Calculated properties

compound; space group; case; functional; result
Ag3InHfO5; Cm; -; r2SCAN; "crystal density 8.41 g/cm^3; energy relative to competing phases 111 meV per atom; cohesion energy 4.73 eV/atom"
TaFeB; P-62m; double counting: fixed, bands: r2scan, kelvin: 600; r²SCAN+DMFT at 600 K with a fixed double counting, paramagnetic; "DMFT spectral gap in the paramagnetic state 0.0 eV; largest persistent on-site moment along one axis in the paramagnetic DMFT solution 0.40 μ_B; largest unscreened (instantaneous) local moment along one axis within DMFT 1.71 μ_B"